Simulation summary

[HISS] interstitial hydrogen in low-density amorphous InGaZnO₄ (5.24 g/cm³), 168-atom model no. 6, EF = E_CBM, chemical potential from ½H₂ (remark: a learned potential made the glass; not checked against measurements; includes a lasting rearrangement of the glass): formation energy of a hydroxyl with two nearby trapped electrons at the most stable site in charge state -1 = -0.44 eV
[HISS] V_O in amorphous In-Ga-Zn-O (In:Ga:Zn = 4:1:1 at. ratio), 174-atom model no. 2, EF = E_CBM, chemical potential from ½O₂ (remark: a learned potential made the glass; not checked against measurements): formation energy of the energetically most favourable site, charge 0 = 2.79 eV
[HISS] an O vacancy in amorphous In-Ga-Zn oxide (In:Ga:Zn = 3:1:2), mean over samples, Fermi level at the conduction band minimum, against ½O2 (remark: a learned potential made the glass; not checked against measurements): formation energy of the energetically most favourable site, charge +2 = 2.39 eV, formation energy of the energetically most favourable site, charge 0 = 2.69 eV
[HISS] V_O in amorphous In-Ga-Zn-O (In:Ga:Zn = 2:1:1 at. ratio), averaged over samples, EF at the CBM, relative to ½O₂ (remark: a learned potential made the glass; not checked against measurements): formation energy of the energetically most favourable site, charge +2 = 2.68 eV, formation energy of the energetically most favourable site, charge 0 = 2.70 eV
[hybrid DFT (HSE06)] H interstitial in amorphous In-Ga-Zn-O (In:Ga:Zn = 5:1:3), 168-atom model no. 5, EF = E_CBM, chemical potential from ½H₂ (remark: a learned potential made the glass; not checked against measurements): formation energy of the energetically most favourable site, charge +1 = -1.65 eV, formation energy E_f at the most favorable site for charge -1, with the -1 state restricted to the hydride = 1.05 eV
[HSE06 (relaxed in HSE06)] hydrogen interstitial (H_i) in amorphous In-Ga oxide with In:Ga = 2:1, 180-atom model no. 8, EF = E_CBM, chemical potential from ½H₂ (remark: a learned potential made the glass; not checked against measurements): formation energy of the energetically most favourable site, charge +1 = -1.29 eV, formation energy E_f at the most favorable site for charge -1, with the -1 state restricted to the hydride = 1.18 eV
[HISS] hydrogen interstitial (H_i) in amorphous In₂O₃, 180-atom model no. 3, EF = E_CBM, chemical potential from ½H₂ (remark: a learned potential made the glass; not checked against measurements; includes a lasting rearrangement of the glass): formation energy of a hydroxyl with two nearby trapped electrons at the most stable site in charge state -1 = -0.61 eV
[hybrid DFT (HSE06)] hydrogen interstitial (H_i) in amorphous In-Zn oxide with In:Zn = 2:1, 168-atom model no. 6, EF = E_CBM, chemical potential from ½H₂ (remark: a learned potential made the glass; not checked against measurements): formation energy of the energetically most favourable site, charge +1 = -1.26 eV, formation energy E_f at the most favorable site for charge -1, with the -1 state restricted to the hydride = 1.17 eV
[hybrid DFT (HSE06)] hydrogen interstitial (H_i) in amorphous Ga-Zn oxide with Ga:Zn = 1:2, 156-atom model no. 5, EF = E_CBM, chemical potential from ½H₂ (remark: a learned potential made the glass; not checked against measurements; includes a lasting rearrangement of the glass): formation energy of a hydroxyl with two nearby trapped electrons at the most stable site in charge state -1 = -0.46 eV
[HSE06 (relaxed in HSE06)] H interstitial in amorphous In-Ga-Zn-O (In:Ga:Zn = 2:2:1), 168-atom model no. 5, EF = E_CBM, chemical potential from ½H₂ (remark: a learned potential made the glass; not checked against measurements; includes a lasting rearrangement of the glass): formation energy of a hydroxyl with two nearby trapped electrons at the most stable site in charge state -1 = 0.07 eV
[HSE06 (relaxed in HSE06)] interstitial H in amorphous In-Ga-Zn oxide (In:Ga:Zn = 3:2:1), 174-atom sample no. 6, Fermi level at the conduction band minimum, against ½H2 (remark: a learned potential made the glass; not checked against measurements): formation energy of the energetically most favourable site, charge +1 = -1.15 eV, formation energy E_f at the most favorable site for charge -1, with the -1 state restricted to the hydride = 0.79 eV, formation energy of a hydroxyl with two nearby trapped electrons at the most stable site in charge state -1 = 0.05 eV
[HISS] hydrogen interstitial (H_i) in amorphous In-Zn oxide with In:Zn = 1:2, 156-atom model no. 5, EF = E_CBM, chemical potential from ½H₂ (remark: a learned potential made the glass; not checked against measurements): formation energy of the energetically most favourable site, charge +1 = -0.95 eV, formation energy E_f at the most favorable site for charge -1, with the -1 state restricted to the hydride = 0.63 eV
[HSE06 (relaxed in HSE06)] hydrogen interstitial (H_i) in amorphous Ga-Zn oxide with Ga:Zn = 5:1, 174-atom model no. 2, EF = E_CBM, chemical potential from ½H₂ (remark: a learned potential made the glass; not checked against measurements): formation energy of the energetically most favourable site, charge +1 = 0.02 eV, formation energy E_f at the most favorable site for charge -1, with the -1 state restricted to the hydride = 0.20 eV
[HSE06 (relaxed in HSE06)] an O vacancy in amorphous Ga-Zn oxide (Ga:Zn = 2:1), 168-atom sample no. 7, Fermi level at the conduction band minimum, against ½O2 (remark: a learned potential made the glass; not checked against measurements; corrected for the glass's own relaxation): formation energy of the energetically most favourable site, charge +2 = 3.00 eV
[DFT (r2SCAN)] H interstitial in amorphous In-Ga-Zn-O (In:Ga:Zn = 1:4:1), 174-atom model no. 2, EF = E_CBM, chemical potential from ½H₂ (remark: a learned potential made the glass; not checked against measurements): formation energy of the energetically most favourable site, charge +1 = -0.71 eV, formation energy E_f at the most favorable site for charge -1, with the -1 state restricted to the hydride = 0.75 eV, formation energy of a hydroxyl with two nearby trapped electrons at the most stable site in charge state -1 = 0.09 eV
[DFT (r2SCAN)] V_O in a-Ga-Zn-O (Ga:Zn = 1:5), 150-atom model no. 6, EF = E_CBM, chemical potential from ½O₂ (remark: a learned potential made the glass; not checked against measurements): formation energy of the energetically most favourable site, charge 0 = 2.86 eV
[HISS] V_O in a-In-Zn-O (In:Zn = 5:1), 174-atom model no. 7, EF = E_CBM, chemical potential from ½O₂ (remark: a learned potential made the glass; not checked against measurements; corrected for the glass's own relaxation): formation energy of the energetically most favourable site, charge +2 = 1.93 eV
[DFT (r2SCAN)] H interstitial in amorphous In-Ga-Zn-O (In:Ga:Zn = 1:1:2), 162-atom model no. 1, EF = E_CBM, chemical potential from ½H₂ (remark: a learned potential made the glass; not checked against measurements): formation energy of the energetically most favourable site, charge +1 = -1.13 eV, formation energy E_f at the most favorable site for charge -1, with the -1 state restricted to the hydride = 0.74 eV
[HSE06 (relaxed in HSE06)] an O vacancy in amorphous In-Ga-Zn oxide (In:Ga:Zn = 2:1:3), 162-atom sample no. 7, Fermi level at the conduction band minimum, against ½O2 (remark: a learned potential made the glass; not checked against measurements): formation energy of the energetically most favourable site, charge +2 = 2.26 eV, formation energy of the energetically most favourable site, charge 0 = 2.60 eV
[DFT (r2SCAN)] hydrogen interstitial (H_i) in amorphous In-Zn oxide with In:Zn = 1:3, 153-atom model no. 4, EF = E_CBM, chemical potential from ½H₂ (remark: a learned potential made the glass; not checked against measurements; the trap may ionise in a larger cell; includes a lasting rearrangement of the glass): formation energy of a hydroxyl with two nearby trapped electrons at the most stable site in charge state -1 = 1.17 eV